First-principles data

ordered Si0.75Ge0.25O2 (C2, monoclinic) | PET-OMat-S (machine-learned potential) | mixing enthalpy with respect to P41212 SiO2 and P41212 GeO2 7.297 meV/atom
2H-NbS2 (P63/mmc), sheet, 2 layers | DFT (LDA) | mean density of states in a window of roughly ±0.2 eV centred on E_F 0.829 states/eV per atom
HfZrSi2O8 (I-4m2), Ge substituting for Si (site 2 of 2), 1 in 6 | DFT-PBEsol | lattice parameter along the a axis 6.625 angstrom | length of lattice vector c 6.035 angstrom | ΔV_atom/V_atom 1.344 %
barium iodide (P31m, trigonal), neutral I-site vacancy (11-fold site), 27-atom host supercell | DFT-PBEsol (remark: doubtful: the moment doesn't fit the electron count, so bands are partly filled on this k-mesh) | net spin magnetic moment per cell 0.750 Bohr magnetons | max. atomic spin moment m_s 0.029 Bohr magnetons